DFT results

compound & symmetry & theory & total magnetic moment per atom [Bohr magnetons per atom] \\
\hline
K2Cd6Sn3 & P-62m & r2SCAN+rVV10 & 0.00 \\
BaAuGa & P213 & r2SCAN+rVV10 & 0.00 \\
Sc4GeTe3 & Cmmm & r2SCAN+rVV10 & 0.00 \\
CoCu2O4 & Fd-3m & r2SCAN+U & 0.14 \\